First-principles data

formula	space group	theory	bulk modulus B_0 [GPa]	measured
tetragonal In4C2SSe	I-4, #82	r²SCAN	83	-
rhombohedral Ba2Cu3	R-3m, #166	HSE06	25	-
tetragonal Mg2AgGaTe4	I-42m, #121	HISS	42	-
HfAu2Zn	P4/mmm	MACE-MPA-0 (machine-learned potential)	117	-
orthorhombic LaZnGa	Ima2, #46	PBEsol	63	-
Cd2HgBe2Te5	R3m	SevenNet-0+D3(BJ) (machine-learned potential)	46	-
cubic NiGaSn	F-43m, #216	r²SCAN	106	-
rhombohedral NaLi2Ac3Sb3H3	R3, #146	PBEsol	56	-
rhombohedral In4Al3Sb4As3	R3m, #160	MACE-MPA-0 (machine-learned potential)	46	-
tetragonal Sc4ZrN4	I4/m, #87	SevenNet-0 (machine-learned potential)	179	-
tetragonal SrTiSb	I4/mmm, #139	MACE-MPA-0 (machine-learned potential)	39	-
rhombohedral SnPb3S8	R-3, #148	PET-OMat-S (machine-learned potential)	39	-
rhombohedral RbGdIn2I6	R3, #146	PBEsol	11	-
hexagonal ZrN (zirconium(III) nitride)	P6_3/mmc, #194	r²SCAN	259	ZrN (cubic rocksalt, Fm-3m): bulk modulus 249 GPa
Sc3TiAu4	P4/mmm	MACE-MPA-0 (machine-learned potential)	92	-
monoclinic SrNa2SiS3Se	Cm, #8	HSE06	25	-
YCo2BSi	I4mm	PBEsol	160	-
monoclinic AcLaTl2S4	P2/m, #10	MACE-MPA-0 (machine-learned potential)	37	-
rhombohedral CdAlBiS	R3m, #160	PBEsol	48	-
tetragonal WAg2Cu	P4/mmm, #123	EAM (force field)	146	-
cubic ScIrRh6	Fm-3m, #225	PET-MAD-S 1.6 (machine-learned potential)	237	-
tetragonal CsMgAs	P4/nmm, #129	PBEsol	22	-
orthorhombic TaTiSi2	Pmn2_1, #31	PET-MAD-S 1.6 (machine-learned potential)	168	-
orthorhombic Zr2PtPd	Amm2, #38	PBEsol	166	-
orthorhombic SrAlGaPo4	I222, #23	HISS	25	-
triclinic Sb3AsO4F4	P1, #1	rVV10	20	-
rhombohedral NaPt2Se3	R-3m, #166	HSE06	34	-
cubic Er3InO	Pm-3m, #221	MACE-MPA-0 (machine-learned potential)	78	-
hexagonal Mg2AgAl	P6_3/mmc, #194	EAM (force field)	56	-
SrCuP	P-6m2	r²SCAN	72	-
tetragonal AgRhCo4Al6	I4/mmm, #139	PET-OMat-S (machine-learned potential)	160	-
orthorhombic Li2SiSSe2	Imm2, #44	LC-ωPBE	41	-